Within HSE, a (010)-oriented surface of orthorhombic Mn2ZrWO8 in Cmmm, no. 65 (film thickness 7.0 Å) (remark: not the ground state) is found to have an ionization potential of 7.92 eV.
Within SCAN+rVV10, a neutral Se vacancy (next to 3 Sb) in a sheet of InSbSSe2 (35-atom cell) (remark: doubtful) is found to have an ionization potential of 5.41 eV.
Within r²SCAN, a (010)-oriented surface of monoclinic Pb5CdS6 in C2/m, no. 12 (film thickness 18.5 Å) is found to have an ionization potential of 4.60 eV.
A slab model of the (11-20) surface of HgGeS (ca. 9 Å thick, outermost germanium exchanged for silicon) was studied in SOGGA, where its ionization potential equals 5.11 eV.
Within HISS, a (100)-oriented surface of orthorhombic Mg2HgZn2Te5 in Imm2, no. 44 (film thickness 4.4 Å) is found to have an ionization potential of 6.25 eV.
The (111) surface of Sr2RuH6 in Fm-3m (13.0 Å film) was studied in HISS+SOC, where its ionization potential equals 4.46 eV.
Within mTASK, a nanosheet of monoclinic MgB2F8 in C2/m, no. 12 (1 layer thick) is found to have an ionization potential of 11.40 eV.
The (100) surface of SrSeO3 in P21/m (12.6 Å film) was studied in GGA-PBEsol, where its ionization potential equals 5.25 eV.
S substituting for Se (3-fold site) in a sheet of Bi2Se2Te (25% S) was studied in DFT-LDA (remark: doubtful), where its ionization potential equals 5.57 eV.
Within DFT-LDA, a (110)-oriented surface of tetragonal Al2CO in I-42d, no. 122 (film thickness 7.8 Å) is found to have an ionization potential of 5.09 eV.
A (001)-oriented surface of cubic Zr3Al2O in P4_132, no. 213 (film thickness 5.5 Å) was studied in DFT-LDA, where its ionization potential equals 3.69 eV.
A (100)-oriented surface of monoclinic Ba2Cu2O3 in C2/m, no. 12 (film thickness 12.9 Å) was studied in r²SCAN, where its ionization potential equals 3.47 eV.
Within HSEsol, a (010)-oriented surface of monoclinic TbHO2 in P2_1/m, no. 11 (film thickness 3.6 Å) is found to have an ionization potential of 4.86 eV.
A (010)-oriented surface of monoclinic InGaP2 in Cm, no. 8 (film thickness 10.0 Å) was studied in DFT-LDA, where its ionization potential equals 5.42 eV.
The (0001) surface of Ca3InN3 in P63/m (10.0 Å film) was studied in GGA-PBEsol, where its ionization potential equals 4.06 eV.
A (11-20)-oriented surface of trigonal WMoSi2C4 in P3m1, no. 156 (film thickness 7.7 Å) was studied in GGA-PBEsol, where its ionization potential equals 4.85 eV.
A (11-20)-oriented surface of rhombohedral InAlPSb in R3m, no. 160 (film thickness 6.3 Å) was studied in HSE, where its ionization potential equals 5.36 eV.
A sheet of La2GeI2 in P-3m1 (3 layers) was studied in HISS, where its ionization potential equals 5.34 eV.
Within BEEF-vdW, a (11-20)-oriented surface of hexagonal KZnP in P6_3/mmc, no. 194 (film thickness 8.1 Å) is found to have an ionization potential of 3.99 eV.
A (001)-oriented surface of ullmannite-type IrSbSe (film thickness 12.4 Å) was studied in SCAN, where its ionization potential equals 5.08 eV.
The (100) surface of PtSnS in Pca21 (9.2 Å film) was studied in HSE12 (remark: doubtful: the k-points may have missed a band edge, or a crossing of bands), where its ionization potential equals 5.02 eV.
A (100)-oriented surface of tetragonal RbNaO in P4/nmm, no. 129 (film thickness 10.1 Å) was studied in HSE, where its ionization potential equals 2.98 eV.
A (100)-oriented surface of monoclinic Li5CuO4 in C2/m, no. 12 (film thickness 8.9 Å) was studied in WC, where its ionization potential equals 5.44 eV.
Within r²SCAN, the (110) surface of V2AgO6 in P-1 (9.9 Å film) is found to have an ionization potential of 7.01 eV.